First-principles data

rev-vdW-DF2 gives 2H-MoSSe (P63mc) a harmonic average of the effective mass of holes over crystal directions of 0.862 m_0.